PBE run on TiRu2IrO8 in Pmmm finished: D(E) averaged from about 0.4 eV below to about 0.4 eV above EF = 0.550 states/eV per atom, spin polarisation near the Fermi level = -2.67 %, largest single-site spin moment (m_max) = 0.103 Bohr magnetons
PBE run on γ′-Fe4C finished: crystal density = 7.325 g/cm^3, nearest-neighbor distance averaged over all atoms = 2.038 Å, lattice parameter along the a axis = 3.765 Å, Fe-site bond distance averaged over the first neighbor shell = 2.402 Å
PBE run on MoReS2Se2 in P-6m2, #187, +1.2% (0001) biaxial strain finished: theoretical band gap = 0.00 eV
PBE run on MoReTe4, 2D form finished: D(E) averaged from about 0.2 eV below to about 0.2 eV above EF = 0.359 states/eV per atom
PBE run on ordered Cs0.5Rb0.5Cl4 in Pc, #7, +0.75% (100) biaxial strain (remark: doubtful) finished: V/N = 34.3 Å³/atom
PBEsol run on Ta3WHfC5 in Imm2, #44 finished: D(E) averaged from about 0.2 eV below to about 0.2 eV above EF = 0.329 states/eV per atom
LDA run on Mn2GaAlIn2 in P4mm, #99 (remark: not the ground state; doubtful: the result may owe much to the strain of another method's geometry) finished: D(E) averaged from about 0.2 eV below to about 0.2 eV above EF = 0.714 states/eV per atom, spin polarisation near the Fermi level = -31.13 %, largest single-site spin moment (m_max) = 3.319 Bohr magnetons
PBEsol run on BaAl2SnO6 in R32, #155 finished: formation enthalpy = -2.40 eV atom⁻¹
PET-MAD-S 1.6 (machine-learned potential) run on ordered Ta0.5Nb1.5Mo in P-3m1, #164 finished: V/N = 17.2 Å³/atom
r2SCAN run on CsNC in Amm2, #38, cell parameters taken from CsNO finished: nearest-neighbor distance averaged over all atoms = 1.840 Å, C-site bond distance averaged over the first neighbor shell = 1.168 Å
rSCAN run on HfZr2O6 in P-3m1 finished: conduction-band effective mass = 0.95 m_0
PBE run on Ti3S2 in R32, #155 finished: V/N = 16.6 Å³/atom
HSE06@PBE run on MgCdZn2O4 in Pm, #6 finished: theoretical min. direct gap = 2.251 eV
PBEsol run on Sc2AlBiO6 in R3, R3 order with 25% unlike pairs finished: relative energy vs. the R3 ordering with 100% heteroatomic pairs = -35.88 meV atom⁻¹
PBEsol run on Cs3PtO2 in P42/mnm, #136 finished: theoretical band gap = 0.00 eV
PBEsol run on ZrRuN2 in P-6m2, #187 (remark: doubtful) finished: average electron speed at the Fermi level = 2.643 10⁵ m/s